Calculated properties

formula, symmetry, method, highest zone-centre vibration of the computed cell [cm⁻¹]
InVO4, I41/a, r2SCAN+D3(BJ)-ATM, 836.3